Computed values

Cs2K2Cd3O5 (space group P-1, no. 2)
functional: r2SCAN meta-GGA
energy of a vacancy of O in a face: 2.87 eV

delta-uranic oxide, element: O
functional: r²SCAN+U
energy of a vacancy of O in a face: 2.15 eV

La4MgMo2O12 (space group P-1), element: O, face: (0 1 0)
functional: r²SCAN+U
energy of a vacancy of O in a face: 3.95 eV

uranium(V) oxide (space group C2/c, no. 15)
functional: r2SCAN meta-GGA
energy of a vacancy of O in a face: 4.05 eV

NiWO4 (space group P2/c), element: O, face: (0 0 1)
functional: r²SCAN+U
energy of a vacancy of O in a face: 3.82 eV

murdochite-type Ni6MnO8
functional: r²SCAN+U
energy of a vacancy of O in a face: 3.58 eV

Al2V4O9 (space group C2/c)
functional: r²SCAN+U
energy of a vacancy of O in a face: 5.09 eV

manganese metatitanate-I
functional: r²SCAN+U
energy of a vacancy of O in a face: 5.59 eV